Q: What does r2SCAN meta-GGA give for the (0001) surface of ilmenite-type ZnTiO3 in R-3 (13.8 Å film)?
A: The ionization potential is 6.6 eV.